DFT results

* BeSiSb2 [Aem2]: SevenNet-l3i5 (machine-learned potential) bulk elastic modulus 70 GPa